DFT results

* Sc₄O₅ (space group #87): r2SCAN lowest principal value of ρe-ph at room temperature from the r2SCAN functional 21.26 micro-ohm cm, resistivity ratio of the least conductive to the most conductive direction at the r2SCAN level 1.77, phonon-limited resistivity at 77 K from the Ziman formula (r2SCAN) 1.43 micro-ohm cm, temperature coefficient of the phonon-limited resistivity at room temperature in r2SCAN 0.460 % per K, Drude mean free time of electrons at room temperature from the r2SCAN functional 9.1 fs, ħω_p (r²SCAN) 4.23 eV
* Nb2Co2InSb (space group P-4m2): r2SCAN+rVV10 bulk modulus B 171 GPa
* Ag2NbSbO6 (space group R-3): r2SCAN enthalpy of formation -1.59 eV/atom
* TlPb2LaSnSe4S (space group R3m): r2SCAN with the gap of HSE06, with independent particles film extinction coefficient at 365 nm 2.90, film refractive index at 365 nm 3.83
* BeMgSe₂ (space group #122): HSE06 calculated minimum direct band gap 3.65 eV
* Ta2VN5 (space group Cmcm), (001) surface: r2SCAN (remark: may be polar) surface energy γ 1.24 J m-2
* V7SbO20 (space group P1): r2SCAN+rVV10 rigidity modulus 44 GPa, Young's modulus 105 GPa
* MnYTe₄ (space group #129): r2SCAN+rVV10 enthalpy of formation -0.90 eV/atom
* Al₃GaO₆ (space group #33): HSE06 enthalpy of formation -2.83 eV/atom
* Ta₃Mg₂Bi₃O₁₄ (space group #1): HSE06 calculated VBM–CBM gap 4.15 eV
* Cu5AlSi (space group Cm): r2SCAN V/N 11.9 Å³ per atom
* HfZnN₂ (space group #33): HSE06 V/N 13.5 Å³ per atom
* PtGeO₄ (space group #43), temperature: 300, mass of: Pt, mass: 72.6: Boltzmann equation in the hybrid HSE06, with Pt's mass set to 72.6 coherence fraction κC/κL at room temperature (HSE06 phonon BTE, one element's mass changed) 1.13 %, Γ_4ph/Γ_total of heat-carrying modes (300 K, BTE, HSE06, modified mass for one element) 7.0 %, phonon mean free path at 50% cumulative lattice thermal conductivity at room temperature (BTE, HSE06, one element's mass changed) 91.0 nm, κ_lat(300 K) along the a axis from the BTE with HSE06 force constants and mass substitution on one element 27.81 W/m-K, κph,b (300 K, HSE06 BTE, modified mass for one atomic species) 27.81 W/m-K, κph parallel to c at room temperature from the Peierls–Boltzmann equation at the HSE06 level, with one element assigned a different mass 48.79 W/m-K
* Sc10TaNb9O40 (space group C2): r2SCAN bulk modulus B 202 GPa
* Cu₄MgLi₇Ge₃Si (space group #215), (111) facet, alternative slab cut: r2SCAN+rVV10 surface energy γ 1.10 J m-2
* ZrPtGe (space group F-43m), (111) surface: r2SCAN surface energy γ 1.80 J m-2
* AlTe (space group P63/mmc): HSE06 calculated VBM–CBM gap 1.48 eV
* Zr₂B₂C (space group #166): r2SCAN net magnetization 0.00 μB/atom
* wurtzite cadmium monosulfide, temperature: 300: HSE06 κL along the highest-κL direction (BTE, HSE06, 300 K) 17.76 W/m-K, Tr(κL)/3 of the isotope-pure crystal at room temperature from the phonon Boltzmann equation with HSE06 17.54 W/m-K, τ_4ph⁻¹/τ_tot⁻¹ for heat-carrying phonons at room temperature (HSE06, Boltzmann equation) 30.3 %, phonon mean free path at 50% cumulative lattice thermal conductivity at room temperature (BTE, HSE06) 197.5 nm, BTE-calculated a-axis lattice thermal conductivity κL at room temperature at the HSE06 level 16.23 W/m-K, lattice thermal conductivity along the b axis at room temperature from the Boltzmann transport equation with HSE06 16.23 W/m-K; vs expt.: thermal conductivity = 14 W/(m K) (greenockite, in the basal plane)
* ScAg3 (space group I4/mmm), (100) surface: r2SCAN surface energy γ 1.22 J m-2
* Bi2WO6 (space group C2/c): r2SCAN net magnetization 0.00 μB/atom
* Mn₂AgLaSr₃O₉ (space group #143), (112̄0) facet: r2SCAN+U (remark: may be polar) surface energy γ 1.00 J m-2
* Ni₆BaKCs₄O₁₂ (space group #2): r2SCAN+U crystal density 5.03 g/cm^3
* Hf₃₁C₁₆N₁₆ (space group #160): r2SCAN net magnetization 0.00 μB/atom